According to HSE12, a RhAsP(100) slab in #4 (16.2 Å thin film) has a VBM depth below vacuum of 5.6 eV. At the r2SCAN level, a 2D form of GaSe shows a VBM depth below vacuum of 6.0 eV. According to r2SCAN+D3(BJ), a sheet of VOF3 in Cmc21 (2 layers) has a VBM depth below vacuum of 10.3 eV. According to PBEsol, a Cd$_4$ZnSSe$_4$(11$\bar{2}$0) slab in #160 (8.4 Å thin film) has a VBM depth below vacuum of 5.8 eV.